DFT results

According to rev-vdW-DF2, the surface reaction CH(ads) + O(ads) → OH(ads) + C(ads) on Ru(0001) (remark: not checked against measurements) has a surface reaction energy ΔE, each adsorbate in its own cell of 0.78 eV.